First-principles data

| crystal | symmetry | functional | Drude plasma frequency [eV] | v_F,rms [×10⁵ m/s] | product of resistivity and mean free path [×10⁻¹⁶ Ω m²] | smallest principal plasma frequency [eV] | ħω_p (max) [eV] | best-axis ρλ [×10⁻¹⁶ Ω m²] |
|---|---|---|---|---|---|---|---|---|
| tetragonal Li2Mg2PdCuSn2 | P-4m2 | r²SCAN | 4.93 | 8.82 | 19.2 | 4.48 | 5.14 | 17.5 |
| tetragonal zirconium monosulfide (ZrS) | P4/nmm | r²SCAN | 5.89 | 6.13 | 9.59 | 2.68 | 6.96 | 7.20 |
| monoclinic Zr6C2ON3 | C2/m | r²SCAN | 4.88 | 7.03 | 15.4 | 3.93 | 6.09 | 10.2 |
| tetragonal Ag2ZnGa | P4/mmm | r²SCAN | 7.96 | 13.0 | 10.6 | 7.61 | 8.13 | 10.3 |